Computed values

Crystal, Symmetry, System, experimental value, Functional, Remark, Result
HfZrTa2NbC5, "Imm2, No. 44", -, -, LDA, -, density of states within about 0.2 eV of the Fermi level 0.322 states/eV per atom
Mn-Ni-Al compound Mn4NiAl5, "P4/mmm, No. 123", -1% biaxial strain in the (100) plane, -, r²SCAN, -, "density of states within about 0.2 eV of the Fermi level 0.455 states/eV per atom; spin polarisation near the Fermi level -25.79 %; largest spin moment on one atom 2.803 μB; energy relative to the unstrained cell 2.510 meV/atom; mean in-plane stress, positive in tension -2.971 GPa"
palladium platinum antimonide PdPt2Sb2, "R-3m, No. 166", +2% uniaxial strain along [11-20], -, r²SCAN, -, "density of states within about 0.2 eV of the Fermi level 0.356 states/eV per atom; energy relative to the unstrained cell 1.484 meV/atom; uniaxial stress, positive in tension 1.201 GPa"
MnGaGe, P4/nmm, -, "ordered moment = 1.66 μB (Cu2Sb type, for Mn, M(I) site)", LDA+SOC, -, "density of states within about 0.2 eV of the Fermi level 0.709 states/eV per atom; largest spin moment on one atom 1.628 μB; largest orbital moment on one atom, in size 0.023 μB"
iron tin silicide FeSnSi2, "Cmcm, No. 63", on the lattice of FeAlSi2, -, r²SCAN, -, density of states within about 0.2 eV of the Fermi level 0.375 states/eV per atom
Hf2GaC, R3m, -, -, WC, "doubtful: the average over energy may be far from the value at the Fermi level itself, and can even change the other way", density of states within about 0.2 eV of the Fermi level 0.276 states/eV per atom
Ir-Zn compound Ir3Zn4, "R-3m, No. 166", -, -, OFR2, -, density of states within about 0.2 eV of the Fermi level 0.647 states/eV per atom
Pt-Ni-Cu-Ga compound PtNi2CuGa4, "P4mm, No. 99", -, -, LDA, -, density of states within about 0.2 eV of the Fermi level 0.365 states/eV per atom
Nb2Cu, P63/mmc, -, -, PBEsol, -, density of states within about 0.2 eV of the Fermi level 0.909 states/eV per atom
Ca2HfBiO6, P-1, on the lattice of Ba2HfBiO6, -, r²SCAN, -, density of states within about 0.2 eV of the Fermi level 0.330 states/eV per atom
Eu-Zn-Bi compound EuZnBi, "P63/mmc, No. 194", -, -, PBEsol, -, density of states within about 0.2 eV of the Fermi level 0.660 states/eV per atom; spin polarisation near the Fermi level 38.99 %; largest spin moment on one atom 6.627 μB
rubidium copper nickel chloride Rb2CuNiCl6, "P-3m1, No. 164", -1% biaxial strain in the (0001) plane, -, PBEsol, "doubtful: the average over energy may be far from the value at the Fermi level itself, and can even change the other way", density of states within about 0.2 eV of the Fermi level 0.717 states/eV per atom
Au-Ga-Sn compound Au2GaSn2, "Cmc21, No. 36", -2.4% uniaxial strain along [010], -, PBEsol, -, "density of states within about 0.2 eV of the Fermi level 0.262 states/eV per atom; energy relative to the unstrained cell 2.647 meV/atom; uniaxial stress, positive in tension -1.546 GPa"
Fe-Co-In compound FeCo4In5, "P4/mmm, No. 123", -, -, v2-sregTM, -, density of states within about 0.2 eV of the Fermi level 0.671 states/eV per atom; spin polarisation near the Fermi level -17.49 %; largest spin moment on one atom 2.310 μB
Hf2Pt2Co2ZnGa, P-4m2, -, -, vdW-DF2, -, density of states within about 0.2 eV of the Fermi level 0.655 states/eV per atom; spin polarisation near the Fermi level -19.53 %; largest spin moment on one atom 0.998 μB
AsAlNSb, "P3m1, No. 156", on the lattice of InAlNSb, -, r²SCAN, -, density of states within about 0.2 eV of the Fermi level 0.306 states/eV per atom
Mo2Ag3Co3, Amm2, on the lattice of Mo2Ru3Co3, -, PBEsol, -, density of states within about 0.2 eV of the Fermi level 1.075 states/eV per atom
B2 VRu, "Pm-3m, No. 221", +1.2% uniaxial strain along [111], -, HSE06, -, "density of states within about 0.2 eV of the Fermi level 1.192 states/eV per atom; mean Fermi velocity 3.993 10⁵ m/s; energy relative to the unstrained cell 0.330 meV/atom; uniaxial stress, positive in tension 1.776 GPa"
tetragonal CsO2, -, -, -, LAK, "doubtful: the average over energy may be far from the value at the Fermi level itself, and can even change the other way", density of states within about 0.2 eV of the Fermi level 2.275 states/eV per atom
Ti2ZrSe2Te4, "P3m1, No. 156", +0.8% biaxial strain in the (0001) plane, -, MS-B86bl, -, density of states within about 0.2 eV of the Fermi level 0.513 states/eV per atom
hafnium tantalum vanadium carbide HfTaV2C4, "C2/m, No. 12", +1.5% uniaxial strain along [100], -, r²SCAN, "doubtful: the average over energy may be far from the value at the Fermi level itself, and can even change the other way", density of states within about 0.2 eV of the Fermi level 0.418 states/eV per atom
Rh-In-Al compound Rh5InAl4, "P4/mmm, No. 123", -, -, PBEsol, -, density of states within about 0.2 eV of the Fermi level 0.274 states/eV per atom
tetragonal Heusler MnRh2Sb, -, -, -, r²SCAN, -, density of states within about 0.2 eV of the Fermi level 0.332 states/eV per atom; mean Fermi velocity 6.578 10⁵ m/s; spin polarisation near the Fermi level 8.17 %; shear modulus (Hill average) 75.26 GPa; Young's modulus (Hill average) 198.5 GPa; elastic constant C11 253.9 GPa
Sc6BC, "P2/m, No. 10", +1.6% biaxial strain in the (001) plane, -, PBEsol, -, "density of states within about 0.2 eV of the Fermi level 1.228 states/eV per atom; energy relative to the unstrained cell 4.547 meV/atom; mean in-plane stress, positive in tension 2.434 GPa"
Mg-Y-Au compound MgYAu2, "P63/mmc, No. 194", -, -, r²SCAN, -, density of states within about 0.2 eV of the Fermi level 0.603 states/eV per atom
Al-Ag compound AlAg3, "Pm-3m, No. 221", -, -, TM, -, density of states within about 0.2 eV of the Fermi level 0.295 states/eV per atom; mean Fermi velocity 11.85 10⁵ m/s
Zr4AsSe5, "C2/m, No. 12", -2.4% biaxial strain in the (001) plane, -, HSE06, -, "density of states within about 0.2 eV of the Fermi level 0.314 states/eV per atom; energy relative to the unstrained cell 13.81 meV/atom; mean in-plane stress, positive in tension -3.991 GPa"
TaNbPtCo3, R3m, -, -, r²SCAN, "doubtful: the cells may be in different spin or electronic states, so their differences needn't come from the stated change", density of states within about 0.2 eV of the Fermi level 1.267 states/eV per atom
ZrSeTe, "P21/m, No. 11", at 4 GPa, -, LDA, -, density of states within about 0.2 eV of the Fermi level 0.263 states/eV per atom
Ru-Ni-Al compound RuNi2Al3, "P-3m1, No. 164", -, -, HSE06, -, density of states within about 0.2 eV of the Fermi level 0.351 states/eV per atom
Ca-Pt-In compound Ca2Pt2In, "C2/c, No. 15", -, -, HSE06, -, density of states within about 0.2 eV of the Fermi level 0.274 states/eV per atom
chromium sulfide CrS, "P63/mmc, No. 194", -, "CrS (C2/c): ordered moment = 3.4 μB (for Cr, 77 K)", MS-PBEl, not the ground state, density of states within about 0.2 eV of the Fermi level 0.456 states/eV per atom; spin polarisation near the Fermi level 62.39 %; largest spin moment on one atom 3.774 μB